Compound & Symmetry & System & Theory & Result \\
\hline
TaSi2C2Sn & P3m1 & - & GGA-PBEsol & DOS near E_F (about ±0.2 eV) 0.529 states/eV per atom \\
TiMoAl4 & #38 & - & GGA-PBE & DOS near E_F (about ±0.2 eV) 0.470 states/eV per atom \\
ruthenium disulfide (RuS2) & #164 & - & GGA-PBE & DOS near E_F (about ±0.2 eV) 1.148 states/eV per atom; average band velocity magnitude at E_F 2.461 10⁵ m/s; degree of spin polarisation around E_F -19.36 %; largest on-site spin moment 0.434 μ_B \\
LaAu & #63 & - & WC & DOS near E_F (about ±0.2 eV) 0.727 states/eV per atom; average band velocity magnitude at E_F 4.416 10⁵ m/s \\
Ni2CuSn & #25 & on the lattice of Ag2CuSn & GGA-PBEsol & DOS near E_F (about ±0.2 eV) 0.935 states/eV per atom \\
CdHgSTe & #123 & at 1.5 GPa & RPBE & DOS near E_F (about ±0.2 eV) 0.271 states/eV per atom; average band velocity magnitude at E_F 6.508 10⁵ m/s \\
AgGaSeTe & - & sheet & GGA-PBE & DOS near E_F (about ±0.2 eV) 0.694 states/eV per atom \\
CrNbN2 & R-3m & - & GGA-PBEsol & DOS near E_F (about ±0.2 eV) 0.512 states/eV per atom; average band velocity magnitude at E_F 4.901 10⁵ m/s; degree of spin polarisation around E_F 1.65 %; largest on-site spin moment 1.753 μ_B \\
MnMoSi2 & #4 & - & GGA-PBE & DOS near E_F (about ±0.2 eV) 0.782 states/eV per atom; degree of spin polarisation around E_F -1.01 %; largest on-site spin moment 1.652 μ_B \\
simple cubic silicon & - & - & r2SCAN meta-GGA & DOS near E_F (about ±0.2 eV) 0.396 states/eV per atom; average band velocity magnitude at E_F 13.86 10⁵ m/s \\
B27 titanium monosilicide & - & +2% uniaxial strain along [001], other dimensions held & r2SCAN meta-GGA & DOS near E_F (about ±0.2 eV) 0.293 states/eV per atom; strain energy E_s 5.462 meV per atom; uniaxial stress (tension positive) 6.054 GPa \\
RuNiSi2 & #123 & at 1.5 GPa & PW91 & DOS near E_F (about ±0.2 eV) 0.335 states/eV per atom; average band velocity magnitude at E_F 4.831 10⁵ m/s \\